First-principles data

r²SCAN+rVV10 gives an isolated Ru adatom at the B step of Ru(0001) (triangular microfacet) whose edge row has Ge in every third site (remark: the adatom is metastable, as it's lower once it enters or rearranges the surface; the program warned about an electronic state; functionals disagree on its spin; the slab's magnetism may be an artefact; the added element's arrangement is assumed) a step-foot site energy referenced to the terrace of -0.556 eV.
B3LYP-D4/C-PCM predicts that the first transition state in the aqueous cleavage of the Si-O bond of Si(NH2)3-OSiH3 (a cluster model of silicon oxynitride) by acid hydrolysis with H3O⁺ (3 further explicit waters, etchant at 1 mol/L, associative path; at this point: Si-O forms) has a distance between the central Si and the leaving O of 1.621 Å, a magnitude of the imaginary wavenumber of 62 cm^-1, a d(Si–O) of the forming bond of 2.718 Å and a forming bond–leaving group bond angle of 81 degrees.
PBE0-D3(BJ) gives the gas-phase reaction Zr(NiPr2)(OMe)3 → ZrH(OMe)3 + iPrN=CMe2 (remark: not checked against measurements) a reaction enthalpy at 298 K of 171.7 kJ/mol and a ΔrS(298 K, 1 bar) of 178 J/(mol K).
ωB97X-D3(BJ) predicts that the gas-phase reaction MoCl5 + SiH3OSiOSiH3 → Mo(SiCl(OSiH3)2)Cl4 (second reactant: a molecular model of a twofold Si, which is a silylene; surface modeled: silica) (remark: the new group bends back onto the metal, which a surface may not allow) has a reaction entropy ΔS$_r$ (298 K, 1 bar) of -203.5 J/(mol K) and a ΔZPE of reaction of 8.9 kJ/mol.
LDA on r²SCAN+rVV10 geometries gives a polar o-phase (Pca21) Hf$_{0.5}$Zr$_{0.5}$O$_2$ (001) film with 6 layers of metal ions and vacuum on both sides (polar axis c, Hf and Zr in alternate planes, with 2 × (OH⁻ added on the positive face and H⁺ added on the negative face) per 26 Å² cell, faces named by its polarization as cut) (remark: not checked against measurements; the film left that phase as it relaxed, and what it became depends on the search) a surface excess energy per unit area relative to the parent crystal and gaseous H$_2$O at 0 K, averaged over both sides of 0.212 J/m² and an E − E$_{ref}$ (ref.: bulk monoclinic P21/c with isolated H$_2$O at 0 K) of 102.1 meV per cation.
PBEsol ΔSCF on r²SCAN+rVV10 geometries gives a C atom (in CH3; bonded to 3 H, and to Si of the surface) of reacted Pt(MeCp)Me3 (split into C8H13Pt (on Si) and CH3 (on Si)) on clean Si(100)-p(2×2) surface with asymmetric dimers (adsorbate coverage of 0.85 per nm²) (remark: not checked against measurements; other products may be lower) a core-level C 1s binding-energy shift (relative to C bonded to 3 H and Pt in gaseous Pt(MeCp)Me3) of -0.36 eV.
r²SCAN-D4/SMD//B3LYP-D4 gives the aqueous Si etch reaction in which water assisted by the F⁻ ion splits the Si-Si bond of the model cluster Si(SiH$_3$)F$_2$-SiH$_3$ (extra explicit waters: 3, etchant: 1 M, mechanism: associative) (remark: this method missed its lab check) a ΔG‡(25 °C, largest rise from reactants or any earlier minimum, incl. off-path) of 62.7 kJ/mol and a log10(k$_{Eyring}$/s⁻¹) per bond at 25 °C with 1 mol/L etchant of 1.8.
LDA predicts that wurtzite ZnO with Li on 4.17% of the cation sites and In on 4.17% of the cation sites (stress-free, one quasi-random Zn44Li2In2O48 cell) (remark: the same calculation in HSE06 missed its lab check) has a calculated VBM–CBM gap (counting any defect levels) of 0.71 eV.
r²SCAN gives an O atom (bonded to 2 In and 2 Zn; 2.78 Å from the defect) at interstitial H (charge -1; as a hydroxyl; nearest metals Zn at 2.3 Å, Zn at 2.5 Å, In at 2.7 Å, In at 2.9 Å and In at 2.9 Å) in amorphous indium zinc oxide with an atomic In:Zn ratio of 2:1 (remark: not checked against measurements; a learned potential made the glass; it may ionize in a larger cell; metals trap two of the electrons, and in HSE06 such forms are almost never as stable as charge +1; includes a lasting rearrangement of the glass; without the cell's charged background, about 0.2 eV higher per unit of positive charge; with the core hole its sign may differ) an O 1s XPS binding energy shift (initial-state approximation) referenced to the mean of all O sites in the defect-free film of 0.21 eV and an O 1s binding energy shift without final-state effects, relative to the same atom in the absence of the defect of -0.06 eV.
harmonic transition-state theory on RPBE//rev-vdW-DF2 gives the reaction Ir(EtCp)(cod)* → Ir(cod)* + (EtCp)* on Si-terminated IrSi(011) (axes b < a < c) (cod: 1,5-cyclooctadiene) (remark: the barrier may be far too high, as the path may not begin at the reactant's lowest pose; DFT didn't follow the whole path; the reactant is unbound in this method, so this means little) a 200 °C forward rate constant, log10(k/s⁻¹) of -2.4, a 300 °C forward rate constant, log10(k/s⁻¹) of 0.2 and a 400 °C forward rate constant, log10(k/s⁻¹) of 2.0.
rev-vdW-DF2 predicts that the band of the twist of NH2 bonded to two Mo (one mode per cell) at the reacting site after the step NH3 → NH2* + H* (NH3 dissociates at a bond to H) on bare Mo(110) (1.1 nm² cell) (remark: such values missed their lab check in r2SCAN+rVV10; the product may have lower forms) has a harmonic wavenumber of 633 cm^-1.
optB88-vdW//rev-vdW-DF2 gives the reaction Ir(MeCp)(chd)* → Ir(chd)* + (MeCp)* on Ir(111) (chd: 1,3-cyclohexadiene) (remark: this method puts whole depositions too far uphill) a reaction energy at infinite separation of the adsorbed species of -2.81 eV.
r²SCAN with HSE06 band edges gives interstitial K (K$_\text{i}$) in alpha-Ga$_2$O$_3$ (best-case growth conditions for incorporation, μ_K = -1.53 eV with the elemental standard state as zero) (remark: a lower state may be missing; not checked against measurements) a formation energy in the +1 charge state with the Fermi level at the valence band maximum of 4.22 eV and a formation energy with the Fermi level at midgap of 6.54 eV.
transition-state theory on r²SCAN+rVV10 (no better than guessing on published processes) gives the initial uptake of PCl3 with no inhibitor on unpassivated Si(100) with a p(2×2) asymmetric-dimer structure compared to a-HfO$_2$ with 6.7 OH sites per square nanometer (p$_{precursor}$ = 10 Pa) (remark: this method missed its lab check on sticking probabilities; first steps on ideal surfaces, not a film's selectivity; one patch of a glass that a learned potential made; the limits are for a further step that takes 1 s or no time; this approach missed its lab check on selectivity; uptake on bare Si may be too high) a lower-bound log10 uptake selectivity (rate on bare Si over rate on HfO$_2$) at 500 °C of 2.8 and an upper limit of the log10 uptake rate ratio, bare Si vs. HfO$_2$, at 500 °C of 3.9.
transition-state theory on optB88-vdW//r²SCAN+rVV10 gives the reaction O-H* + AlMe3 → O-AlMe2* + CH4 (AlMe3 = trimethylaluminium) at a full inhibitor layer of (dimethylamino)trimethylsilane (bound by SiMe3(NMe2) + H* → SiC3H9* + C2H7N; 2.8 per nm²), less one molecule per cell, on amorphous SiO$_2$ film surface with an areal OH density of 4.1/nm² (1.45 nm² periodic slab, gas held at 10 Pa) (remark: not checked against measurements; one patch of a glass that a learned potential made; the slab has a lower form; with estimated vibrations) an E$_a$(from adsorbed state, 250 °C) in the Arrhenius rate law of 0.65 eV, a log k (base 10, k in s⁻¹) for the surface reaction from the adsorbed state at 250 °C of 6.8, a log10 of the reverse rate constant in s⁻¹ at 250 °C of -12.3, an E$_a$,des of the gaseous product at 250 °C (Arrhenius) of 0.17 eV, a log10 k$_{des}$ (k$_{des}$ in s⁻¹) for the gaseous product at 250 °C of 11.2 and a log10 of the fraction of impinging molecules that react at 250 °C of -3.3.
ωB97X-D3(BJ) gives gaseous pyrazole a least positive CH fragment charge (Hirshfeld) of -0.05 e, a max. signed Hirshfeld charge on one CH group of 0.05 e, a Hirshfeld charge on the N atom not bonded to H of -0.18 e and a Hirshfeld group charge of NH of 0.14 e.
LAK + Landauer transport predicts that substitutional Cu on Ru sites at the Σ3 (111)[1$\bar{1}$0] STGB in CsCl-structured RuAl (6.49 solute atoms/nm²) (remark: the same calculation in r2SCAN missed its lab check on pure metals' clean boundaries; the solute hardly binds there; the solute's site lies off the boundary plane; may not be converged) has a change in specific resistance relative to the clean grain boundary of -0.31 fΩ m², a Sharvin-corrected specific resistance of 1.22 fΩ m², an average probability of electron reflection of 62.8 % and a Landauer–Büttiker conductance per unit area of 0.5157 ×10¹⁵ S/m².
r²SCAN+rVV10//rev-vdW-DF2 gives the process Mo(NH$_2$)Cl(a) → Mo(HCl)(NH)(a) on a β-Mo$_2$N(001) slab terminated by Mo/N (remark: this method puts whole depositions too far uphill; the program warned about an electronic state) a reaction energy at infinite separation of the adsorbed species of 2.76 eV.
r²SCAN+rVV10 gives the reaction O-H* + AlMe2(OiPr) → O-AlMe(OiPr)* + CH4 (AlMe2(OiPr) = isopropoxodimethylaluminium) at a full inhibitor layer of (dimethylamino)trimethylsilane (bound by SiMe3(NMe2) + H* → SiC3H9* + C2H7N; 2.7 per nm²) on amorphous Al2O3 with 7.2 OH per nm² (1.11 nm² cell) (remark: one patch of a glass that a learned potential made; the slab has a lower form) a Bader partial charge on the reacting O atom in the transition-state structure of -1.59 e, a Bader partial charge on the reacting H atom in the transition-state structure of 0.49 e, a Bader partial charge on the reacting Al atom in the transition-state structure of 2.48 e and a Bader partial charge on the reacting C atom in the transition-state structure of -0.68 e.
r²SCAN-D4//ωB97X-D3(BJ) predicts that the gas-phase dissociative ionization e⁻ + MoSCl3 → MoSCl2 + Cl⁺ + 2 e⁻ (remark: not checked against measurements) has a minimum energy thermochemically required for the reaction at 0 K of 16.62 eV.
r²SCAN+rVV10 predicts that amorphous HfO2 with 6.7 OH per nm², after adsorbing 1.7 HCl per nm² (1.20 nm² cell) (remark: one patch of a glass that a learned potential made) has a N$_{broken}$ (back bonds, per cell) of 0.0.
ωB97M-V//ωB97X-D3(BJ) gives gaseous AlMe(SiH3) (name: methyl(silyl)aluminium) an rms radius of the anion orbital holding the extra electron after geometry relaxation of 2.3 Å.
r²SCAN-D4//ωB97X-D3(BJ) gives gaseous GeOCl (name: chlorooxogermanium) (remark: not checked against measurements) a vertical ionization potential of 10.49 eV, a first adiabatic ionization energy of 9.58 eV, a vertical first electron affinity of 2.89 eV, an adiabatic electron affinity EA_ad of 3.31 eV and a vertical electron detachment energy of the anion of 3.62 eV.
PBEsol gives Os$_3$Sn$_7$ (space group Im$\bar{3}$m) (at the r2SCAN equilibrium geometry) a Sharvin conductance per unit area through the (001) plane of 0.312 ×10¹⁵ S/m², a Sharvin conductance per unit area through the (110) plane of 0.311 ×10¹⁵ S/m² and a Sharvin conductance per unit area through the (111) plane of 0.318 ×10¹⁵ S/m².
scalar-relativistic r²SCAN gives a neutral N atom interacting with a neutral Hf atom in vacuum (putative electronic ground state) an ε$_{HOMO}$(R = 1.1 Å) of -3.68 eV, an ε$_{HOMO}$(R = 1.2 Å) of -3.92 eV, an ε$_{HOMO}$(R = 1.3 Å) of -4.20 eV, an ε$_{HOMO}$(R = 1.4 Å) of -4.50 eV and an ε$_{HOMO}$(R = 1.5 Å) of -4.80 eV.
r²SCAN + defect scattering theory gives a substitutional Co impurity at the Si site (Co$_\text{Si}$) in PtSi (space group Pnma) (remark: not checked against measurements; the crystal distorts easily, so it may depend on the cell; the functionals differ widely) a direction-averaged residual resistivity per atomic percent in the dilute limit of 12.3 μΩ cm per at.%.
r²SCAN ΔSCF gives a substitutional Ir impurity at the Al site (Ir$_\text{Al}$) in wurtzite AlN (charge +2, atom: N with 1 Ir at 1.93 Å and 3 Al at 1.95 Å, 1.9 Å from the defect) (remark: such values missed their lab check) a N 1s BE shift vs. pristine crystal of 2.13 eV, an initial-state contribution to the N 1s core-level shift relative to the perfect crystal of 2.82 eV and a final-state contribution to the N 1s core-level shift relative to the perfect crystal of -0.69 eV.
r²SCAN+rVV10 predicts that the band of the umbrella of GeH3 bonded to Si (one mode per cell) at the reacting site after the step GeH4(g) → GeH3* + H* (at the two atoms of one dimer (bare Si and bare Si)) on clean Si0.25Ge0.75(001)-2×1 (supercell cross-section 2.5 nm²) (remark: not checked against measurements; this method's intensities are noisy on Si and Ge, and weak ones by twofold or more; the product may have lower forms) has an IR intensity per cell from the dynamic dipole normal to the surface of 89 km/mol.
transition-state theory on ωB97M-V//r²SCAN+rVV10 gives the reaction SiH3CH3(g) → SiH2CH3* + H* (dissociative adsorption; SiH2CH3 goes to the C atom and H to the Si atom) at an atom of a step's edge and a top atom bonded to it (bare C and bare Si) on H-covered 4H-SiC(0001) with bilayer steps, apart from the reacting sites (periodic surface cell, 2.62 nm²) (remark: r2SCAN+rVV10 missed its lab check on barriers) a log10 of the number of barrier crossings per second per free site from the gas at 1 Torr, 1100 °C of 2.7, a log10 of the number of barrier crossings per second per free site from the gas at 1 Torr, 1350 °C of 2.6, a log10 of the number of barrier crossings per second per free site from the gas at 1 Torr, 1600 °C of 2.6, a log10 of the rate coefficient in s⁻¹ for crossing the barrier out of the adsorbed state at 1100 °C of 10.8, a log10 of the rate coefficient in s⁻¹ for crossing the barrier out of the adsorbed state at 1350 °C of 10.9 and a log10 of the rate coefficient in s⁻¹ for crossing the barrier out of the adsorbed state at 1600 °C of 11.0.
optB88-vdW//r²SCAN+rVV10 gives Hf(NO3)4 adsorbed on a full inhibitor layer of butanethiol (bound by BuSH → C4H9* + S* + ½ H2; 2.7 per nm²) on W(110) (clean surface) (simulation cell cross-section 1.48 nm²) (remark: not checked against measurements; its electronic state is in doubt; the adsorbed precursor is ionized, so this holds only at about one per cell) an adsorption energy of the intact molecule, negative when bound of -1.23 eV.
r²SCAN gives the P-H pair (P$_\text{Ge}$–H$_\text{i}$) in zinc-blende SiGe (an ordered alloy, charge 0, atom: Si with 1 H at 1.53 Å, 3 Ge at 2.37 Å and 1 P at 3.05 Å, 1.5 Å from the defect) a Si Bader charge q (ground state) of 0.84 e and a Bader charge difference Δq of Si (defective minus pristine crystal) of 0.49 e.
PBE0-D3(BJ)//ωB97X-D3(BJ) predicts that gaseous Mo(CO)3(NH3)⁺ (doublet, cation of: amminetricarbonylmolybdenum) has a relative electronic energy of the quartet state (doublet = 0) of 0.45 eV.